DFT results

RPBE run on RuO2(110)-supported Ni_2 cluster (bare support), lowest form found, unreacted with the surface (remark: the same calculation in r2SCAN+rVV10 missed its lab check; rests on an intact structure that is metastable against reacting with the surface; the slab's magnetism may be an artefact) finished: binding energy per atom against isolated adatoms (positive if bound) = 0.19 eV, energy to detach one atom as an isolated adatom = 0.39 eV, energy per atom relative to the bulk metal = 1.31 eV, binding energy per atom against free atoms (positive if bound) = 2.82 eV
rev-vdW-DF2 run on Ti_2 cluster on α-Al2O3(0001) hydroxylated with 15.3 bridging OH per nm², lowest form found, including any reaction with the surface (remark: the same calculation in r2SCAN+rVV10 missed its lab check; includes the adatoms' reaction with the surface's H; it reacts with the surface, and a lower structure may well be missing) finished: binding energy per atom against isolated adatoms (positive if bound) = -1.71 eV
rev-vdW-DF2 run on Bi_2 cluster on monolayer WS2, lowest form found, unreacted with the surface (remark: the same calculation in r2SCAN+rVV10 missed its lab check) finished: binding energy per atom against isolated adatoms (positive if bound) = 1.34 eV, energy to detach one atom as an isolated adatom = 2.68 eV, binding energy per atom against free atoms (positive if bound) = 1.67 eV
rev-vdW-DF2 run on a 2-atom Fe cluster on monolayer h-BN, lowest form found, unreacted with the surface (remark: the same calculation in r2SCAN+rVV10 missed its lab check) finished: binding energy per atom against isolated adatoms (positive if bound) = 1.26 eV, energy to detach one atom as an isolated adatom = 2.51 eV, energy per atom relative to the bulk metal = 3.48 eV, binding energy per atom against free atoms (positive if bound) = 1.55 eV
PBEsol run on Sn ad-cluster of 3 atoms on Rh(111), lowest form found, unreacted with the surface (remark: the same calculation in r2SCAN+rVV10 missed its lab check) finished: binding energy per atom against isolated adatoms (positive if bound) = 0.07 eV, energy to detach one atom as an isolated adatom = 0.10 eV
rev-vdW-DF2 run on MgO(100)-supported Re_5 cluster (bare support), lowest form found, unreacted with the surface (remark: the same calculation in r2SCAN+rVV10 missed its lab check) finished: binding energy per atom against isolated adatoms (positive if bound) = 3.60 eV, energy to detach one atom as an isolated adatom = 4.76 eV, energy per atom relative to the bulk metal = 3.53 eV, binding energy per atom against free atoms (positive if bound) = 4.55 eV, energy to split into adsorbed clusters of 3 and 2 atoms = 5.86 eV
RPBE run on Rh_3/C54-TiSi2(001) (bare), lowest form found, including any reaction with the surface (remark: the same calculation in r2SCAN+rVV10 missed its lab check; may include a change of the surface itself; it reacts with the surface, and a lower structure may well be missing; the thin slab distorts; the surface is metastable, as it has a lower form) finished: binding energy per atom against isolated adatoms (positive if bound) = 0.30 eV, energy per atom relative to the bulk metal = -1.75 eV, binding energy per atom against free atoms (positive if bound) = 6.74 eV
HSE06+D3(BJ)//r²SCAN+rVV10 run on a 6-atom Re cluster on bare rutile TiO2(110), lowest form found, unreacted with the surface (remark: the same calculation in r2SCAN+rVV10 missed its lab check; rests on an intact structure that is metastable against reacting with the surface; the program warned about an electronic state; depends on the slab's thickness) finished: binding energy per atom against isolated adatoms (positive if bound) = 2.85 eV, energy to split into adsorbed clusters of 4 and 2 atoms = 2.98 eV
PBEsol run on Fe_2 on ML 1T-SnS2, lowest form found, including any reaction with the surface (remark: the same calculation in r2SCAN+rVV10 missed its lab check; an atom lies within the surface; it reacts with the surface, and a lower structure may well be missing; its magnetic state differs between methods) finished: binding energy per atom against isolated adatoms (positive if bound) = 0.20 eV, energy per atom relative to the bulk metal = 0.77 eV, binding energy per atom against free atoms (positive if bound) = 4.88 eV
RPBE run on Fe ad-cluster of 4 atoms on Ti(0001), lowest form found, unreacted with the surface (remark: the same calculation in r2SCAN+rVV10 missed its lab check; the slab's magnetism may be an artefact; its magnetic state differs between methods) finished: binding energy per atom against isolated adatoms (positive if bound) = 0.16 eV, energy per atom relative to the bulk metal = 0.26 eV, binding energy per atom against free atoms (positive if bound) = 4.01 eV, energy to split into adsorbed clusters of 2 and 2 atoms = 0.39 eV
rev-vdW-DF2 run on a 4-atom Zn cluster on bare β-Si3N4(0001), lowest form found, unreacted with the surface (remark: the same calculation in r2SCAN+rVV10 missed its lab check; the intact adatom is only metastable; the surface is metastable, as it has a lower form) finished: binding energy per atom against isolated adatoms (positive if bound) = 0.14 eV, energy to detach one atom as an isolated adatom = -0.58 eV
r²SCAN+rVV10 run on RuAl(110)-supported Au_3 cluster (bare support), lowest form found, unreacted with the surface (remark: this method missed its lab check; the program warned about an electronic state; the slab's magnetism may be an artefact) finished: binding energy per atom against isolated adatoms (positive if bound) = 0.12 eV, energy to detach one atom as an isolated adatom = 0.27 eV, energy per atom relative to the bulk metal = 0.02 eV, binding energy per atom against free atoms (positive if bound) = 3.80 eV
RPBE run on 4-atom Au cluster on TiN(111) capped by 1 ML F occupying the N sites of the following layer, lowest form found, unreacted with the surface (remark: the same calculation in r2SCAN+rVV10 missed its lab check; the intact adatom is only metastable; a larger cell may hold a lower, longer shape; rests on an intact structure that is metastable against reacting with the surface; an idealized termination) finished: binding energy per atom against isolated adatoms (positive if bound) = 1.29 eV, energy to detach one atom as an isolated adatom = 1.99 eV
rev-vdW-DF2 run on Co_5 cluster on α-cristobalite SiO2(101) functionalized with Cl at 4.9 per nm², lowest form found, unreacted with the surface (remark: the same calculation in r2SCAN+rVV10 missed its lab check; an atom lies within the surface; includes the cost of raising sunken adatoms to the surface; rests on an intact structure that is metastable against reacting with the surface; a cluster changed between flat and heaped in this method; the flat form may be barely stable, or a saddle; the heaped form may be barely stable, or a saddle) finished: binding energy per atom against isolated adatoms (positive if bound) = 1.56 eV
PBEsol run on 3-atom Bi cluster supported on H-covered Ru(0001) (one full layer of H, all in fcc hollows), lowest form found, unreacted with the surface (remark: the same calculation in r2SCAN+rVV10 missed its lab check; includes the adatoms' reaction with the surface's H) finished: binding energy per atom against isolated adatoms (positive if bound) = -0.08 eV, energy to detach one atom as an isolated adatom = -0.17 eV
RPBE run on 3-atom Fe cluster on bare NiSi(010), in the setting Pnma, whose b is the shortest axis, lowest form found, including any reaction with the surface (remark: the same calculation in r2SCAN+rVV10 missed its lab check; may include a change of the surface itself; it reacts with the surface, and a lower structure may well be missing; the thin slab distorts; the surface is metastable, as it has a lower form) finished: binding energy per atom against isolated adatoms (positive if bound) = 0.17 eV, energy per atom relative to the bulk metal = -0.13 eV, binding energy per atom against free atoms (positive if bound) = 4.40 eV
RPBE run on Fe ad-cluster of 2 atoms on Mo(110), lowest form found, unreacted with the surface (remark: the same calculation in r2SCAN+rVV10 missed its lab check) finished: binding energy per atom against isolated adatoms (positive if bound) = 0.12 eV, energy to detach one atom as an isolated adatom = 0.24 eV, energy per atom relative to the bulk metal = 0.38 eV, binding energy per atom against free atoms (positive if bound) = 3.89 eV
r²SCAN+rVV10 run on a 6-atom Cu cluster on bare GaAs(110), lowest form found, unreacted with the surface (remark: this method missed its lab check; an atom lies within the surface; the intact adatom is only metastable; a larger cell may hold a lower, longer shape; rests on an intact structure that is metastable against reacting with the surface) finished: binding energy per atom against isolated adatoms (positive if bound) = 0.70 eV
r²SCAN+rVV10 run on a 6-atom Zn cluster on bare wurtzite ZnO(10-10), lowest form found, unreacted with the surface (remark: this method missed its lab check; a larger cell may hold a lower, longer shape) finished: binding energy per atom against isolated adatoms (positive if bound) = 0.12 eV, energy to detach one atom as an isolated adatom = 0.12 eV, energy per atom relative to the bulk metal = 0.48 eV, binding energy per atom against free atoms (positive if bound) = 1.21 eV, energy to split into adsorbed clusters of 4 and 2 atoms = 0.60 eV, energy to split into adsorbed clusters of 3 and 3 atoms = 1.04 eV
PBEsol run on In_3 on Si(111):CH3, one CH3 per outermost Si atom, lowest form found, unreacted with the surface (remark: the same calculation in r2SCAN+rVV10 missed its lab check) finished: binding energy per atom against isolated adatoms (positive if bound) = 0.95 eV, energy to detach one atom as an isolated adatom = 1.53 eV, binding energy per atom against free atoms (positive if bound) = 1.17 eV
HSE06+D3(BJ)//r²SCAN+rVV10 run on Al_4 cluster on monolayer MoSe2, lowest form found, unreacted with the surface (remark: the same calculation in r2SCAN+rVV10 missed its lab check) finished: binding energy per atom against isolated adatoms (positive if bound) = 0.53 eV, binding energy per atom against free atoms (positive if bound) = 2.19 eV, energy to split into adsorbed clusters of 2 and 2 atoms = 2.00 eV
RPBE run on Fe5 cluster adsorbed on the bare WC(0001) surface with W termination, lowest form found, unreacted with the surface (remark: the same calculation in r2SCAN+rVV10 missed its lab check) finished: binding energy per atom against isolated adatoms (positive if bound) = 0.23 eV, energy to detach one atom as an isolated adatom = 0.37 eV, energy per atom relative to the bulk metal = 0.33 eV, binding energy per atom against free atoms (positive if bound) = 3.94 eV, energy to split into adsorbed clusters of 3 and 2 atoms = 0.52 eV
r²SCAN+rVV10 run on a 3-atom Pd cluster on hydroxylated monoclinic HfO2(-111), with 2.3 terminal OH and 2.3 bridging OH per nm², lowest form found, unreacted with the surface (remark: this method missed its lab check) finished: binding energy per atom against isolated adatoms (positive if bound) = -0.15 eV, energy to detach one atom as an isolated adatom = -0.10 eV, binding energy per atom against free atoms (positive if bound) = 2.58 eV
PBEsol run on Re_5/graphene, lowest form found, unreacted with the surface (remark: the same calculation in r2SCAN+rVV10 missed its lab check) finished: binding energy per atom against isolated adatoms (positive if bound) = 4.16 eV, energy to detach one atom as an isolated adatom = 5.59 eV